Computed values

According to r2SCAN meta-GGA, tetragonal Bi2Mn2O3Se2 in I4/mmm has a cell volume per atom of 17 Å3/atom.

At the r²SCAN+rVV10 level, tetragonal Cu3CdAs4(103) surface in I-42m (remark: perhaps lowered by a distortion) shows a surface energy per unit area of 0.2 J/m2.

At the r2SCAN meta-GGA level, Au2GeMoO6 in P4/nmm shows an E_form of -1.1 eV atom⁻¹.

Experiment gives BaMnO3 (β, hexagonal, P63/mmc) a density of 6.11 g/cm³ (X-ray density). At the r2SCAN meta-GGA level, 2H-BaMnO3 in P63/mmc shows a density ρ of 5.88 g/cm3, an E_compound − E_competing phases of -29 meV/atom and an atomization energy per atom of 5.38 eV atom⁻¹.

At the r2SCAN meta-GGA level, tetragonal Cd2SnGeP4 in I-4 shows a net spin moment of 0.0 μB per atom.

According to r²SCAN+U, orthorhombic Cu3ZnSi4O12 in Pmn21 has a modulus of rigidity (G) of 32 GPa and a Young modulus of 76 GPa.

At the DFT (PBEsol) level, monoclinic KSr2RuNb2O9(110) surface in P2/m shows a surface energy per unit area of 1.2 J/m2.

At the r2SCAN meta-GGA level, Ti3Co20B6 in Fm-3m shows a cell volume per atom of 10 Å3/atom.